Simulation summary

## TlGaF6 (R-3, #148)
EV93 results
average high-frequency dielectric constant: 2.568
orientationally averaged refractive index in the long-wavelength limit: 1.603
refractive index difference n_e − n_o: 0.025

## K2InBr5 (C2)
r2SCAN+D3(BJ) results
average high-frequency dielectric constant: 2.605
orientationally averaged refractive index in the long-wavelength limit: 1.614

## CaZnP (C2/m)
PBEsol results
remark: doubtful
average high-frequency dielectric constant: 11.61
orientationally averaged refractive index in the long-wavelength limit: 3.407

## In2AlGaB2P6 (P1, #1)
PBEsol results
remark: doubtful
average high-frequency dielectric constant: 11.21
orientationally averaged refractive index in the long-wavelength limit: 3.349

## Rb2AuAgTe2 (C2/m, #12), in the unit cell of Rb2AuAgSe2
PBEsol results
average high-frequency dielectric constant: 6.074
orientationally averaged refractive index in the long-wavelength limit: 2.465

## SnGeO4 (I4_1md, #109)
r2SCAN+D3(BJ) results
average high-frequency dielectric constant: 4.137
orientationally averaged refractive index in the long-wavelength limit: 2.034

## Mg2ZrS3O (Cm)
PBEsol results
average high-frequency dielectric constant: 5.299
orientationally averaged refractive index in the long-wavelength limit: 2.302

## K2Lu4TaNbO12 (Cm, #8)
r2SCAN+D3(BJ) results
average high-frequency dielectric constant: 3.861
orientationally averaged refractive index in the long-wavelength limit: 1.965

## Zn4As2IBr (I-4, #82)
r²SCAN results
average high-frequency dielectric constant: 6.655
orientationally averaged refractive index in the long-wavelength limit: 2.580

## Rb2Au2SeS (Amm2, #38)
PBEsol results
average high-frequency dielectric constant: 4.745
orientationally averaged refractive index in the long-wavelength limit: 2.178

## Ba2HfS4 (I4/mmm, #139)
PBEsol results
remark: doubtful
average high-frequency dielectric constant: 7.306
orientationally averaged refractive index in the long-wavelength limit: 2.703

## Na4Br3Cl (Amm2)
r²SCAN results
average high-frequency dielectric constant: 2.139
orientationally averaged refractive index in the long-wavelength limit: 1.462

## rock-salt barium monoxide (Fm-3m, #225)
PBEsol results
average high-frequency dielectric constant: 4.281
orientationally averaged refractive index in the long-wavelength limit: 2.069
refractive index difference n_e − n_o: 0.000
observed: electronic permittivity 4 (298 K), refractive index 1.98 (at 589.3 nm, 293 K)

## HfPbGe2O8 (Cmmm, #65)
PBEsol results
remark: doubtful
average high-frequency dielectric constant: 5.544
orientationally averaged refractive index in the long-wavelength limit: 2.355

## Ca4ZnCdAs4 (Cm, #8)
r²SCAN results
average high-frequency dielectric constant: 9.190
orientationally averaged refractive index in the long-wavelength limit: 3.031

## YGaO2Se (P4mm)
r²SCAN results
average high-frequency dielectric constant: 5.042
orientationally averaged refractive index in the long-wavelength limit: 2.245